Relaxed structures from a DFT study of Ru at the coincidence interface of Mo(110) with Ta-terminated WC-type TaN(0001)

They can include metastable forms and reference structures, such as a clean host or a free molecule. Learned potentials proposed many of the starting structures, and made any amorphous part.

A periodic cell (Mo89N42RuTa56), relaxed in r2SCAN with the first 43 atoms held:
188
Lattice="0 7.7175 0 -13.6428 0 0 -0.8689 -1.413 24.5561" pbc="T T T"
Mo -1.758 2.197 0.004
N -2.921 0.584 20.647
N -0.978 2.755 20.648
N -3.889 3.339 20.65
N -1.952 5.534 20.647
N -7.773 -1.166 20.66
N -10.701 -0.664 20.681
N -13.643 -0.034 20.654
N -5.828 1.098 20.654
N -8.746 1.564 20.668
N -11.68 2.104 20.679
N -6.8 3.826 20.656
N -9.723 4.302 20.677
N -12.662 4.89 20.669
N -4.857 6.083 20.653
Ta -3.247 -0.994 22.13
Ta -6.16 -0.54 22.134
Ta -9.056 -0.163 22.14
Ta -11.999 0.39 22.127
Ta -1.297 1.133 22.113
Ta -4.219 1.757 22.135
Ta -7.124 2.152 22.134
Ta -10.029 2.562 22.143
Ta -12.984 3.204 22.12
Ta -2.275 3.939 22.121
Ta -5.192 4.478 22.135
Ta -8.088 4.849 22.136
Ta -11.01 5.319 22.138
Ta -13.963 6.031 22.116
Mo -5.319 0.777 24.472
Mo -13.533 0.854 24.507
Mo -8.064 0.914 24.455
Mo -10.793 0.975 24.521
Mo -3.522 3.332 24.538
Mo -14.448 3.413 24.513
Mo -6.231 3.389 24.458
Mo -11.696 3.512 24.545
Mo -8.98 3.528 24.464
Mo -4.416 5.9 24.501
Mo -12.614 6.034 24.532
Mo -7.147 6.01 24.453
Mo -1.721 5.962 24.546
Mo -9.89 6.125 24.488
Mo -8.1 1.002 2.149
Mo -5.384 0.973 2.141
Mo -6.289 3.557 2.137
Mo -7.195 6.14 2.139
Mo -13.562 0.974 2.218
Mo -10.835 1.003 2.186
Mo -2.657 0.956 2.183
Mo -3.572 3.531 2.17
Mo -0.827 3.536 2.207
Mo -11.747 3.57 2.203
Mo -9.007 3.577 2.162
Mo -12.657 6.131 2.219
Mo -4.479 6.11 2.155
Mo -1.742 6.101 2.192
Mo -9.918 6.151 2.172
Mo -12.649 2.261 4.414
Mo -9.916 2.27 4.407
Mo -7.199 2.263 4.389
Mo -4.48 2.251 4.391
Mo -1.751 2.255 4.406
Mo -13.565 4.833 4.414
Mo -10.825 4.838 4.411
Mo -8.104 4.84 4.395
Mo -5.389 4.828 4.386
Mo -2.661 4.822 4.402
Mo -11.732 7.408 4.41
Mo -9.009 7.416 4.401
Mo -6.295 7.407 4.388
Mo -3.571 7.393 4.394
Mo -0.838 7.403 4.414
Mo -13.556 0.968 6.624
Mo -10.826 0.974 6.646
Mo -8.104 0.969 6.65
Mo -5.383 0.952 6.646
Mo -2.657 0.956 6.634
Mo -11.737 3.548 6.644
Mo -6.292 3.532 6.648
Mo -3.573 3.525 6.624
Mo -0.834 3.537 6.633
Mo -12.649 6.114 6.642
Mo -7.198 6.109 6.649
Mo -4.476 6.099 6.638
Mo -1.75 6.105 6.634
Mo -9.011 3.544 6.651
Mo -9.918 6.12 6.651
Mo -0.833 -0.341 8.836
Mo -1.734 2.227 8.836
Mo -12.657 2.258 8.846
Mo -13.577 4.828 8.842
Mo -2.652 4.787 8.84
Mo -3.552 -0.369 8.862
Mo -11.742 -0.304 8.868
Mo -9.003 -0.311 8.898
Mo -6.286 -0.343 8.888
Mo -7.193 2.241 8.899
Mo -4.471 2.211 8.865
Mo -9.91 2.266 8.886
Mo -10.823 4.842 8.875
Mo -8.098 4.824 8.902
Mo -5.379 4.794 8.879
Mo -2.654 0.875 11.032
Mo -3.547 3.423 11.045
Mo -12.631 6.15 11.042
Mo -5.341 0.848 11.107
Mo -13.581 0.934 11.079
Mo -8.088 0.981 11.134
Mo -10.834 1.071 11.084
Mo -6.258 3.457 11.127
Mo -0.834 3.484 11.088
Mo -11.741 3.613 11.051
Mo -9.011 3.601 11.129
Mo -4.465 5.972 11.069
Ru -1.77 6.022 11.065
Mo -7.173 6.079 11.135
Mo -9.921 6.204 11.112
Ta -10.037 2.582 13.448
Ta -11.016 5.328 13.449
Ta -13.983 6.036 13.437
Ta -3.25 6.752 13.434
Ta -6.165 -0.507 13.458
Ta -9.065 -0.133 13.453
Ta -12.003 0.383 13.461
Ta -1.307 1.144 13.485
Ta -4.229 1.779 13.46
Ta -7.135 2.185 13.458
Ta -12.991 3.193 13.467
Ta -2.287 3.936 13.474
Ta -5.202 4.511 13.451
Ta -8.099 4.881 13.457
N -10.705 -0.654 14.911
N -13.646 -0.035 14.923
N -2.931 0.595 14.943
N -5.833 1.117 14.939
N -8.752 1.581 14.928
N -11.683 2.109 14.91
N -0.982 2.763 14.946
N -3.895 3.355 14.942
N -6.805 3.844 14.937
N -9.729 4.317 14.917
N -12.67 4.894 14.906
N -1.957 5.544 14.932
N -4.86 6.101 14.934
N -7.777 6.57 14.934
Ta -9.088 -0.061 16.35
Ta -12.012 0.489 16.347
Ta -10.063 2.687 16.347
Ta -12.986 3.262 16.348
Ta -11.038 5.443 16.345
Ta -13.962 6.036 16.341
Ta -3.245 6.628 16.346
Ta -6.165 -0.561 16.352
Ta -1.296 1.093 16.354
Ta -4.22 1.665 16.354
Ta -7.14 2.178 16.353
Ta -2.271 3.865 16.354
Ta -5.193 4.415 16.351
Ta -8.114 4.916 16.351
N -10.71 -0.618 17.794
N -13.635 -0.034 17.791
N -2.917 0.555 17.794
N -5.837 1.089 17.797
N -8.761 1.597 17.796
N -11.685 2.145 17.794
N -0.967 2.741 17.794
N -3.891 3.313 17.795
N -6.811 3.83 17.796
N -9.736 4.345 17.795
N -12.661 4.914 17.791
N -1.942 5.511 17.791
N -4.863 6.063 17.794
N -7.785 6.571 17.796
Ta -3.242 -1.097 19.234
Ta -6.163 -0.57 19.239
Ta -9.086 -0.068 19.242
Ta -12.01 0.486 19.239
Ta -1.293 1.089 19.233
Ta -4.216 1.658 19.237
Ta -7.137 2.169 19.24
Ta -10.061 2.681 19.244
Ta -12.984 3.259 19.238
Ta -2.268 3.859 19.234
Ta -5.19 4.406 19.238
Ta -8.111 4.907 19.241
Ta -11.036 5.438 19.242
Ta -13.96 6.033 19.233

A periodic cell (Mo89N42RuTa56), relaxed in r2SCAN with the first 43 atoms held:
188
Lattice="0 7.7175 0 -13.6428 0 0 -0.8689 -1.413 24.5561" pbc="T T T"
Mo -1.758 2.197 0.004
N -2.921 0.584 20.647
N -0.978 2.755 20.648
N -3.889 3.339 20.65
N -1.952 5.534 20.647
N -7.773 -1.166 20.66
N -10.701 -0.664 20.681
N -13.643 -0.034 20.654
N -5.828 1.098 20.654
N -8.746 1.564 20.668
N -11.68 2.104 20.679
N -6.8 3.826 20.656
N -9.723 4.302 20.677
N -12.662 4.89 20.669
N -4.857 6.083 20.653
Ta -3.247 -0.994 22.13
Ta -6.16 -0.54 22.134
Ta -9.056 -0.163 22.14
Ta -11.999 0.39 22.127
Ta -1.297 1.133 22.113
Ta -4.219 1.757 22.135
Ta -7.124 2.152 22.134
Ta -10.029 2.562 22.143
Ta -12.984 3.204 22.12
Ta -2.275 3.939 22.121
Ta -5.192 4.478 22.135
Ta -8.088 4.849 22.136
Ta -11.01 5.319 22.138
Ta -13.963 6.031 22.116
Mo -5.319 0.777 24.472
Mo -13.533 0.854 24.507
Mo -8.064 0.914 24.455
Mo -10.793 0.975 24.521
Mo -3.522 3.332 24.538
Mo -14.448 3.413 24.513
Mo -6.231 3.389 24.458
Mo -11.696 3.512 24.545
Mo -8.98 3.528 24.464
Mo -4.416 5.9 24.501
Mo -12.614 6.034 24.532
Mo -7.147 6.01 24.453
Mo -1.721 5.962 24.546
Mo -9.89 6.125 24.488
Mo -8.102 1.007 2.149
Mo -5.386 0.979 2.141
Mo -6.291 3.562 2.136
Mo -7.196 6.146 2.14
Mo -13.563 0.981 2.219
Mo -10.834 1.011 2.186
Mo -2.66 0.961 2.182
Mo -3.571 3.538 2.17
Mo -0.828 3.542 2.205
Mo -11.749 3.576 2.204
Mo -9.008 3.584 2.162
Mo -12.658 6.138 2.219
Mo -4.481 6.116 2.153
Mo -1.743 6.108 2.193
Mo -9.92 6.157 2.173
Mo -12.65 2.273 4.413
Mo -9.919 2.281 4.407
Mo -7.203 2.276 4.39
Mo -4.483 2.262 4.388
Mo -1.754 2.267 4.41
Mo -13.568 4.845 4.414
Mo -8.106 4.85 4.395
Mo -5.391 4.84 4.388
Mo -2.664 4.835 4.399
Mo -10.827 4.851 4.412
Mo -11.738 7.419 4.413
Mo -9.012 7.426 4.402
Mo -6.299 7.416 4.386
Mo -3.574 7.405 4.395
Mo -0.841 7.416 4.413
Mo -13.566 0.984 6.639
Mo -10.83 0.993 6.649
Mo -5.388 0.973 6.644
Mo -2.668 0.977 6.633
Mo -3.572 3.545 6.634
Mo -11.738 3.562 6.642
Mo -0.835 3.558 6.624
Mo -12.652 6.136 6.641
Mo -4.485 6.114 6.629
Mo -1.754 6.127 6.631
Mo -8.108 0.984 6.651
Mo -6.293 3.544 6.652
Mo -9.014 3.563 6.651
Mo -9.923 6.137 6.651
Mo -7.201 6.125 6.65
Mo -3.574 -0.342 8.842
Mo -0.853 -0.301 8.838
Mo -1.743 2.251 8.837
Mo -13.575 4.846 8.833
Mo -2.652 4.818 8.849
Mo -11.744 -0.279 8.868
Mo -9.01 -0.292 8.899
Mo -6.29 -0.321 8.891
Mo -4.466 2.226 8.873
Mo -12.664 2.288 8.855
Mo -9.916 2.288 8.889
Mo -7.198 2.26 8.897
Mo -8.104 4.846 8.902
Mo -5.385 4.81 8.878
Mo -10.826 4.863 8.878
Ru -2.692 0.899 11.042
Mo -3.563 3.454 11.041
Mo -12.657 6.176 11.045
Mo -5.373 0.868 11.098
Mo -13.555 0.992 11.064
Mo -8.095 1 11.136
Mo -10.836 1.095 11.09
Mo -6.257 3.476 11.123
Mo -0.858 3.515 11.088
Mo -9.011 3.618 11.131
Mo -11.743 3.653 11.057
Mo -4.451 6.018 11.072
Mo -7.178 6.094 11.134
Mo -1.754 6.079 11.071
Mo -9.931 6.228 11.117
Ta -1.31 1.11 13.439
Ta -4.215 1.785 13.431
Ta -10.031 2.582 13.45
Ta -11.008 5.317 13.448
Ta -6.167 -0.496 13.452
Ta -9.061 -0.131 13.454
Ta -11.996 0.371 13.457
Ta -7.127 2.193 13.459
Ta -12.985 3.166 13.468
Ta -2.282 3.936 13.48
Ta -5.197 4.51 13.458
Ta -8.095 4.885 13.457
Ta -13.964 5.991 13.471
Ta -3.251 6.712 13.465
N -10.7 -0.66 14.911
N -13.644 -0.048 14.918
N -2.924 0.587 14.933
N -5.828 1.116 14.933
N -8.747 1.58 14.929
N -11.679 2.098 14.909
N -0.98 2.74 14.93
N -3.895 3.346 14.941
N -6.801 3.845 14.938
N -9.722 4.313 14.921
N -12.656 4.874 14.915
N -1.952 5.533 14.948
N -4.859 6.097 14.939
N -7.774 6.57 14.935
Ta -12.009 0.481 16.346
Ta -1.292 1.083 16.343
Ta -4.215 1.661 16.346
Ta -10.059 2.682 16.348
Ta -12.984 3.251 16.348
Ta -11.034 5.435 16.346
Ta -13.958 6.027 16.349
Ta -6.162 -0.563 16.351
Ta -9.085 -0.063 16.35
Ta -7.135 2.176 16.352
Ta -2.267 3.854 16.354
Ta -5.19 4.41 16.353
Ta -8.11 4.914 16.352
Ta -3.242 6.622 16.352
N -10.708 -0.622 17.795
N -13.633 -0.038 17.79
N -2.915 0.552 17.791
N -5.834 1.087 17.794
N -8.758 1.594 17.797
N -11.682 2.14 17.794
N -0.965 2.733 17.791
N -3.889 3.308 17.794
N -6.809 3.828 17.797
N -9.733 4.342 17.796
N -12.657 4.907 17.793
N -1.94 5.505 17.794
N -4.862 6.06 17.795
N -7.783 6.569 17.797
Ta -3.241 -1.099 19.235
Ta -6.162 -0.571 19.238
Ta -9.084 -0.07 19.243
Ta -12.008 0.483 19.239
Ta -1.292 1.086 19.231
Ta -4.215 1.656 19.235
Ta -7.135 2.168 19.239
Ta -10.059 2.679 19.244
Ta -12.983 3.255 19.237
Ta -2.267 3.855 19.234
Ta -5.188 4.404 19.238
Ta -8.11 4.906 19.241
Ta -11.034 5.435 19.243
Ta -13.959 6.031 19.235

A periodic cell (Mo89N42RuTa56), relaxed in r2SCAN with the first 43 atoms held:
188
Lattice="0 7.7175 0 -13.6428 0 0 -0.8689 -1.413 24.5561" pbc="T T T"
Mo -1.758 2.197 0.004
N -2.921 0.584 20.647
N -0.978 2.755 20.648
N -3.889 3.339 20.65
N -1.952 5.534 20.647
N -7.773 -1.166 20.66
N -10.701 -0.664 20.681
N -13.643 -0.034 20.654
N -5.828 1.098 20.654
N -8.746 1.564 20.668
N -11.68 2.104 20.679
N -6.8 3.826 20.656
N -9.723 4.302 20.677
N -12.662 4.89 20.669
N -4.857 6.083 20.653
Ta -3.247 -0.994 22.13
Ta -6.16 -0.54 22.134
Ta -9.056 -0.163 22.14
Ta -11.999 0.39 22.127
Ta -1.297 1.133 22.113
Ta -4.219 1.757 22.135
Ta -7.124 2.152 22.134
Ta -10.029 2.562 22.143
Ta -12.984 3.204 22.12
Ta -2.275 3.939 22.121
Ta -5.192 4.478 22.135
Ta -8.088 4.849 22.136
Ta -11.01 5.319 22.138
Ta -13.963 6.031 22.116
Mo -5.319 0.777 24.472
Mo -13.533 0.854 24.507
Mo -8.064 0.914 24.455
Mo -10.793 0.975 24.521
Mo -3.522 3.332 24.538
Mo -14.448 3.413 24.513
Mo -6.231 3.389 24.458
Mo -11.696 3.512 24.545
Mo -8.98 3.528 24.464
Mo -4.416 5.9 24.501
Mo -12.614 6.034 24.532
Mo -7.147 6.01 24.453
Mo -1.721 5.962 24.546
Mo -9.89 6.125 24.488
Mo -8.103 1.014 2.15
Mo -5.387 0.985 2.139
Mo -6.293 3.569 2.135
Mo -7.197 6.152 2.14
Mo -13.565 0.989 2.219
Mo -10.837 1.017 2.186
Mo -2.661 0.969 2.183
Mo -3.574 3.544 2.17
Mo -0.83 3.55 2.205
Mo -11.749 3.583 2.204
Mo -9.01 3.59 2.161
Mo -12.659 6.145 2.219
Mo -4.481 6.123 2.154
Mo -1.743 6.115 2.191
Mo -9.921 6.165 2.173
Mo -12.656 2.286 4.414
Mo -9.922 2.292 4.408
Mo -7.207 2.287 4.388
Mo -4.487 2.277 4.389
Mo -1.756 2.281 4.409
Mo -2.668 4.848 4.402
Mo -13.57 4.858 4.414
Mo -10.829 4.863 4.412
Mo -8.111 4.865 4.394
Mo -5.395 4.852 4.385
Mo -11.741 7.434 4.414
Mo -9.015 7.437 4.401
Mo -6.301 7.429 4.387
Mo -3.577 7.419 4.391
Mo -0.844 7.429 4.414
Mo -13.571 1.008 6.64
Mo -10.836 1.012 6.649
Mo -5.397 0.99 6.635
Mo -2.671 1.001 6.627
Mo -11.744 3.582 6.644
Mo -6.301 3.569 6.648
Mo -3.583 3.569 6.631
Mo -0.844 3.576 6.636
Mo -4.486 6.136 6.635
Mo -12.653 6.15 6.637
Mo -1.755 6.15 6.624
Mo -8.113 1.002 6.651
Mo -9.019 3.579 6.652
Mo -7.202 6.14 6.655
Mo -9.927 6.157 6.651
Mo -0.848 -0.282 8.825
Mo -4.494 2.255 8.842
Mo -1.772 2.291 8.844
Mo -2.658 4.85 8.841
Mo -13.583 4.876 8.84
Mo -11.748 -0.257 8.869
Mo -9.016 -0.268 8.899
Mo -6.299 -0.302 8.888
Mo -3.572 -0.302 8.857
Mo -12.668 2.315 8.858
Mo -9.923 2.309 8.891
Mo -7.203 2.286 8.901
Mo -5.381 4.828 8.883
Mo -10.832 4.887 8.879
Mo -8.111 4.867 8.901
Mo -2.677 0.952 11.046
Ru -3.61 3.504 11.038
Mo -12.657 6.216 11.044
Mo -5.358 0.916 11.097
Mo -13.583 1.021 11.065
Mo -8.1 1.017 11.135
Mo -10.847 1.122 11.095
Mo -6.288 3.498 11.117
Mo -9.02 3.639 11.132
Mo -0.837 3.57 11.079
Mo -11.748 3.682 11.065
Mo -7.177 6.114 11.131
Mo -4.473 6.051 11.062
Mo -1.778 6.108 11.073
Mo -9.934 6.249 11.121
Ta -2.276 3.89 13.441
Ta -5.181 4.511 13.434
Ta -11.002 5.312 13.448
Ta -6.161 -0.494 13.458
Ta -9.056 -0.128 13.455
Ta -11.984 0.354 13.455
Ta -1.287 1.069 13.479
Ta -4.209 1.751 13.456
Ta -7.129 2.205 13.453
Ta -10.026 2.581 13.451
Ta -12.977 3.15 13.468
Ta -8.088 4.893 13.458
Ta -13.963 5.962 13.471
Ta -3.256 6.711 13.467
N -10.694 -0.666 14.914
N -13.63 -0.07 14.926
N -2.921 0.574 14.947
N -5.824 1.114 14.936
N -8.743 1.579 14.931
N -11.673 2.088 14.908
N -0.973 2.726 14.931
N -3.888 3.337 14.933
N -6.796 3.844 14.933
N -9.717 4.311 14.922
N -12.653 4.861 14.912
N -1.952 5.507 14.932
N -4.86 6.088 14.938
N -7.769 6.57 14.936
Ta -12.005 0.472 16.347
Ta -10.055 2.678 16.349
Ta -12.979 3.241 16.349
Ta -2.263 3.844 16.346
Ta -5.185 4.405 16.346
Ta -11.03 5.43 16.347
Ta -13.955 6.014 16.349
Ta -6.159 -0.568 16.353
Ta -9.08 -0.066 16.351
Ta -1.287 1.073 16.353
Ta -4.212 1.654 16.351
Ta -7.132 2.173 16.35
Ta -8.105 4.911 16.351
Ta -3.238 6.61 16.352
N -10.705 -0.626 17.795
N -13.63 -0.046 17.792
N -2.913 0.545 17.794
N -5.833 1.084 17.796
N -8.755 1.592 17.797
N -11.679 2.135 17.794
N -0.963 2.728 17.791
N -3.887 3.304 17.792
N -6.805 3.826 17.795
N -9.73 4.338 17.796
N -12.655 4.902 17.793
N -1.938 5.497 17.791
N -4.86 6.055 17.794
N -7.78 6.567 17.797
Ta -3.24 -1.102 19.235
Ta -6.16 -0.573 19.239
Ta -9.083 -0.071 19.243
Ta -12.007 0.481 19.24
Ta -1.29 1.083 19.233
Ta -4.214 1.654 19.236
Ta -7.134 2.166 19.239
Ta -10.058 2.677 19.244
Ta -12.982 3.253 19.238
Ta -2.266 3.852 19.233
Ta -5.187 4.402 19.237
Ta -8.108 4.904 19.241
Ta -11.033 5.433 19.243
Ta -13.958 6.027 19.235

A periodic cell (Mo89N42RuTa56), relaxed in r2SCAN with the first 43 atoms held:
188
Lattice="0 7.7175 0 -13.6428 0 0 -0.8689 -1.413 24.5561" pbc="T T T"
Mo -1.758 2.197 0.004
N -2.921 0.584 20.647
N -0.978 2.755 20.648
N -3.889 3.339 20.65
N -1.952 5.534 20.647
N -7.773 -1.166 20.66
N -10.701 -0.664 20.681
N -13.643 -0.034 20.654
N -5.828 1.098 20.654
N -8.746 1.564 20.668
N -11.68 2.104 20.679
N -6.8 3.826 20.656
N -9.723 4.302 20.677
N -12.662 4.89 20.669
N -4.857 6.083 20.653
Ta -3.247 -0.994 22.13
Ta -6.16 -0.54 22.134
Ta -9.056 -0.163 22.14
Ta -11.999 0.39 22.127
Ta -1.297 1.133 22.113
Ta -4.219 1.757 22.135
Ta -7.124 2.152 22.134
Ta -10.029 2.562 22.143
Ta -12.984 3.204 22.12
Ta -2.275 3.939 22.121
Ta -5.192 4.478 22.135
Ta -8.088 4.849 22.136
Ta -11.01 5.319 22.138
Ta -13.963 6.031 22.116
Mo -5.319 0.777 24.472
Mo -13.533 0.854 24.507
Mo -8.064 0.914 24.455
Mo -10.793 0.975 24.521
Mo -3.522 3.332 24.538
Mo -14.448 3.413 24.513
Mo -6.231 3.389 24.458
Mo -11.696 3.512 24.545
Mo -8.98 3.528 24.464
Mo -4.416 5.9 24.501
Mo -12.614 6.034 24.532
Mo -7.147 6.01 24.453
Mo -1.721 5.962 24.546
Mo -9.89 6.125 24.488
Mo -8.102 1.005 2.149
Mo -5.384 0.977 2.142
Mo -6.291 3.56 2.135
Mo -7.195 6.144 2.14
Mo -13.562 0.978 2.22
Mo -10.835 1.009 2.185
Mo -2.659 0.96 2.181
Mo -3.571 3.536 2.17
Mo -0.828 3.54 2.205
Mo -11.748 3.574 2.204
Mo -9.007 3.581 2.16
Mo -12.656 6.136 2.218
Mo -4.479 6.114 2.154
Mo -1.741 6.107 2.192
Mo -9.92 6.154 2.173
Mo -12.649 2.269 4.413
Mo -9.919 2.277 4.408
Mo -7.202 2.273 4.389
Mo -4.482 2.259 4.386
Mo -1.75 2.263 4.41
Mo -13.566 4.841 4.415
Mo -10.823 4.846 4.408
Mo -8.105 4.849 4.394
Mo -5.389 4.838 4.388
Mo -2.661 4.83 4.401
Mo -11.735 7.416 4.413
Mo -9.011 7.425 4.401
Mo -6.296 7.413 4.387
Mo -3.57 7.401 4.395
Mo -0.838 7.411 4.41
Mo -13.561 0.978 6.636
Mo -8.107 0.979 6.649
Mo -5.388 0.968 6.639
Mo -2.666 0.968 6.619
Mo -6.295 3.543 6.645
Mo -3.569 3.54 6.632
Mo -0.833 3.546 6.636
Mo -11.74 3.559 6.65
Mo -12.642 6.127 6.628
Mo -7.2 6.122 6.648
Mo -4.479 6.108 6.636
Mo -1.744 6.116 6.635
Mo -10.83 0.99 6.651
Mo -9.012 3.557 6.652
Mo -9.92 6.131 6.651
Mo -3.562 -0.343 8.85
Mo -0.831 -0.318 8.824
Mo -1.737 2.247 8.83
Mo -13.572 4.831 8.847
Mo -11.741 -0.292 8.865
Mo -9.007 -0.297 8.897
Mo -6.292 -0.329 8.886
Mo -4.474 2.23 8.862
Mo -12.663 2.282 8.86
Mo -9.914 2.281 8.887
Mo -7.196 2.254 8.898
Mo -8.101 4.839 8.903
Mo -5.384 4.808 8.87
Mo -2.642 4.8 8.851
Mo -10.826 4.855 8.881
Mo -2.653 0.9 11.033
Mo -3.582 3.43 11.026
Mo -11.725 3.652 11.048
Mo -5.355 0.862 11.104
Mo -13.57 0.966 11.075
Mo -8.096 0.993 11.134
Mo -10.847 1.084 11.087
Mo -6.262 3.472 11.127
Ru -0.86 3.494 11.101
Mo -9.009 3.609 11.129
Mo -4.449 5.997 11.068
Mo -7.176 6.087 11.132
Mo -1.751 6.086 11.059
Mo -12.661 6.153 11.05
Mo -9.931 6.224 11.117
Ta -10.035 2.585 13.448
Ta -12.989 3.203 13.44
Ta -2.269 3.945 13.443
Ta -11.009 5.322 13.45
Ta -6.168 -0.505 13.457
Ta -9.064 -0.132 13.453
Ta -11.998 0.381 13.458
Ta -1.308 1.106 13.481
Ta -4.227 1.778 13.453
Ta -7.133 2.19 13.459
Ta -5.193 4.506 13.456
Ta -8.097 4.885 13.457
Ta -13.965 6.016 13.481
Ta -3.253 6.722 13.466
N -10.703 -0.655 14.911
N -13.643 -0.039 14.934
N -2.927 0.59 14.944
N -5.831 1.115 14.938
N -8.751 1.582 14.928
N -11.687 2.106 14.9
N -0.981 2.752 14.928
N -3.89 3.35 14.937
N -6.802 3.844 14.937
N -9.724 4.316 14.921
N -12.658 4.882 14.911
N -1.958 5.534 14.942
N -4.862 6.097 14.941
N -7.776 6.571 14.935
Ta -9.087 -0.061 16.35
Ta -12.011 0.486 16.346
Ta -10.062 2.686 16.346
Ta -12.986 3.256 16.341
Ta -2.269 3.859 16.347
Ta -11.036 5.44 16.346
Ta -6.165 -0.562 16.353
Ta -1.294 1.09 16.353
Ta -4.218 1.663 16.352
Ta -7.138 2.177 16.352
Ta -5.19 4.412 16.352
Ta -8.112 4.915 16.352
Ta -13.961 6.031 16.352
Ta -3.244 6.623 16.355
N -10.709 -0.619 17.794
N -13.634 -0.035 17.793
N -2.916 0.554 17.795
N -5.836 1.088 17.796
N -8.76 1.596 17.796
N -11.685 2.144 17.792
N -0.966 2.738 17.79
N -3.889 3.31 17.794
N -6.81 3.829 17.797
N -9.735 4.343 17.796
N -12.659 4.91 17.791
N -1.941 5.506 17.793
N -4.863 6.061 17.796
N -7.785 6.57 17.797
Ta -3.242 -1.098 19.236
Ta -6.162 -0.57 19.239
Ta -9.085 -0.069 19.243
Ta -12.009 0.485 19.24
Ta -1.292 1.088 19.233
Ta -4.216 1.657 19.237
Ta -7.136 2.168 19.24
Ta -10.06 2.68 19.244
Ta -12.984 3.257 19.236
Ta -2.268 3.857 19.233
Ta -5.189 4.405 19.238
Ta -8.111 4.907 19.241
Ta -11.035 5.437 19.243
Ta -13.96 6.032 19.235
